1. Cu2CdSn3S8 [R-3m, No. 166]: r2SCAN+rVV10 ΔEf -0.54 eV atom⁻¹